Computed values

Within PBEsol, the D03 Mg3Pr(110) surface (5.2 Å thin film) is found to have a mean nearest-neighbor separation of 3.181 Å, a slab thickness d between the centres of the outermost atoms of 3.522 Å and a shortest interatomic distance of 3.160 Å.

Within r²SCAN, the Ni3AgSn2Sb(010) surface (Cm, monoclinic) (8.2 Å thin film) is found to have a mean nearest-neighbor separation of 2.527 Å, a slab thickness d between the centres of the outermost atoms of 6.674 Å and a shortest interatomic distance of 2.443 Å.

A (100) film of Nb3W4Mo4 (about 14 Å thick (on the ordered crystal's own axes), with Al for the outermost W) was studied in PBEsol, where its mean nearest-neighbor separation equals 2.704 Å, its vertical distance between the top and bottom atoms equals 12.79 Å and its substituent–host nearest-neighbor distance in the film equals 2.660 Å.

the Pd8AgTe2(110) surface (C2/m, monoclinic) (7.8 Å thin film) was studied in PBEsol, where its mean nearest-neighbor separation equals 2.640 Å, its slab thickness d between the centres of the outermost atoms equals 7.326 Å and its shortest interatomic distance equals 2.593 Å.

Within r²SCAN, the YbNiAl(10-10) surface (P-62m, hexagonal) (22.8 Å thin film) is found to have a mean nearest-neighbor separation of 2.636 Å, a slab thickness d between the centres of the outermost atoms of 22.54 Å and a shortest interatomic distance of 2.459 Å.

the Hf4C2AsSe(11-20) surface (P-6m2, hexagonal) (8.5 Å thin film) was studied in r²SCAN, where its mean nearest-neighbor separation equals 2.335 Å, its slab thickness d between the centres of the outermost atoms equals 7.593 Å and its shortest interatomic distance equals 2.163 Å.

A freestanding sheet of CoSeBr (Pmmn, orthorhombic) (2 ML) was studied in r2SCAN+rVV10, where its mean nearest-neighbor separation equals 2.361 Å, its vertical distance between the top and bottom atoms equals 13.16 Å and its mean spacing of neighbouring layers equals 7.728 Å.

Within HSE06, the TlHfSe2Cl(001) surface (P21/m, monoclinic) (8.5 Å thin film) is found to have a mean nearest-neighbor separation of 2.629 Å, a slab thickness d between the centres of the outermost atoms of 7.307 Å and a shortest interatomic distance of 2.350 Å.

Within PBEsol, the Heusler Ni2MnSn(110) surface (4.2 Å thin film) is found to have a mean nearest-neighbor separation of 2.474 Å, a slab thickness d between the centres of the outermost atoms of 2.614 Å and a shortest interatomic distance of 2.431 Å.

Within r²SCAN, the MnAgAl2(110) surface (P4/mmm, tetragonal) (7.9 Å thin film) is found to have a mean nearest-neighbor separation of 2.693 Å, a slab thickness d between the centres of the outermost atoms of 6.192 Å and a shortest interatomic distance of 2.639 Å.

Within r²SCAN, the Pt6Ni5P(001) surface (Immm, orthorhombic) (11.5 Å thin film) is found to have a mean nearest-neighbor separation of 2.437 Å, a slab thickness d between the centres of the outermost atoms of 10.01 Å and a shortest interatomic distance of 2.238 Å.

Within r²SCAN, the Ca3La2(11-20) surface (R-3m, rhombohedral) (3.7 Å thin film) is found to have a mean nearest-neighbor separation of 3.524 Å, a slab thickness d between the centres of the outermost atoms of 2.191 Å and a shortest interatomic distance of 3.187 Å.

Within HSE06, the AlP(001) surface (P42/mnm, tetragonal) (3.9 Å thin film) is found to have a mean nearest-neighbor separation of 2.267 Å, a slab thickness d between the centres of the outermost atoms of 2.318 Å and a shortest interatomic distance of 2.267 Å.

the Ba2NF(10-10) surface (R-3m, rhombohedral) (10.2 Å thin film) was studied in r²SCAN, where its mean nearest-neighbor separation equals 2.531 Å, its slab thickness d between the centres of the outermost atoms equals 9.241 Å and its shortest interatomic distance equals 2.256 Å.

Within HSE06, the KScSe2(11-20) surface (R3m, rhombohedral) (17.7 Å thin film) is found to have a mean nearest-neighbor separation of 2.796 Å, a slab thickness d between the centres of the outermost atoms of 16.99 Å and a shortest interatomic distance of 2.542 Å.

Within PBEsol, a (11-20) surface slab of Ti6GaN (approximately 12 Å thick, indexed in the ordered unit cell, with Sn on the outermost Ti sites) is found to have a mean nearest-neighbor separation of 2.151 Å, a vertical distance between the top and bottom atoms of 11.14 Å and a substituent–host nearest-neighbor distance in the film of 2.592 Å.

Within PBEsol, the (110) surface of Nb4Mo3Cr (P4/mmm) (6.7 Å film) is found to have a mean nearest-neighbor separation of 2.681 Å, a slab thickness d between the centres of the outermost atoms of 4.452 Å and a shortest interatomic distance of 2.558 Å.

Within PBEsol, a (110) surface slab of CaLaPdAu (~10 Å thick, outermost Au replaced by Ag) is found to have a mean nearest-neighbor separation of 2.909 Å, a vertical distance between the top and bottom atoms of 7.894 Å and a substituent–host nearest-neighbor distance in the film of 3.006 Å.

The (110) surface of VMnFeCo (F-43m) (8.0 Å film) was studied in r²SCAN (remark: doubtful), where its mean nearest-neighbor separation equals 2.461 Å, its slab thickness d between the centres of the outermost atoms equals 6.312 Å and its shortest interatomic distance equals 2.419 Å.

Within PBEsol, the Nb8Fe(001) surface (Fmmm, orthorhombic) (13.6 Å thin film) is found to have a mean nearest-neighbor separation of 2.691 Å, a slab thickness d between the centres of the outermost atoms of 11.27 Å and a shortest interatomic distance of 2.621 Å.

Within PBEsol, the (110) surface of Y3Co2Zn (P4/mmm) (7.1 Å film) is found to have a mean nearest-neighbor separation of 2.768 Å, a slab thickness d between the centres of the outermost atoms of 4.799 Å and a shortest interatomic distance of 2.577 Å.

the HfMn2P2(100) surface (I4/mmm, tetragonal) (7.6 Å thin film) was studied in r²SCAN (remark: doubtful), where its mean nearest-neighbor separation equals 2.327 Å, its slab thickness d between the centres of the outermost atoms equals 6.162 Å and its shortest interatomic distance equals 2.173 Å.

The (11-20) surface of LaPdAs (P63/mmc) (6.5 Å film) was studied in r²SCAN, where its mean nearest-neighbor separation equals 2.689 Å, its slab thickness d between the centres of the outermost atoms equals 4.667 Å and its shortest interatomic distance equals 2.485 Å.

Within r²SCAN, the (100) surface of Mg2B (C2/m) (10.8 Å film) is found to have a mean nearest-neighbor separation of 2.392 Å, a slab thickness d between the centres of the outermost atoms of 10.87 Å and a shortest interatomic distance of 1.726 Å.